DFT results

Calculations on the (010) facet of GdReB$_{4}$ in Pbam, no. 55 (outermost layer B, subsurface B and Gd) with r²SCAN yield an E$_{surf}$ of 2.57 J/m2. Calculations on the (111) facet of YSc$_{3}$O$_{6}$ in Ia$\bar{3}$, no. 206 (outermost layer 3 O, subsurface 6 O) with r²SCAN yield an E$_{surf}$ of 1.08 J/m2. With r²SCAN, we obtain for the (010) surface of Ca4Ni3C5 in C2/m (ending in Ca4Ni3C5 over Ca4Ni3C5) an E$_{surf}$ of 1.36 J/m2. Calculations on the (11$\bar{2}$0) facet of YAlCO in P6$_{3}$mc, no. 186 (outermost layer YAlCO, subsurface YAlCO) with r²SCAN yield an E$_{surf}$ of 1.75 J/m2. With r²SCAN, we obtain for the (010) facet of BaCoOS in Cmcm, no. 63 (outermost layer S, subsurface Ba) an E$_{surf}$ of 0.57 J/m2. With r²SCAN, we obtain for the (110) surface of Ti8C2N3 in C2/m (ending in 2 Ti over CN) an E$_{surf}$ of 2.57 J/m2. Calculations on the (001) facet of Ba$_{7}$Ca$_{2}$Mn$_{3}$Cr$_{2}$O$_{20}$ in C2/m, no. 12 (outermost layer O, subsurface a half-occupied layer of Ba and Cr) with r²SCAN+U yield an E$_{surf}$ of 0.68 J/m2. With r²SCAN, we obtain for the (100) facet of Co$_{3}$Pt$_{5}$ in P4/mmm, no. 123 (outermost layer a half-occupied layer of Co$_{2}$Pt$_{2}$, subsurface CoPt$_{3}$) an E$_{surf}$ of 2.22 J/m2.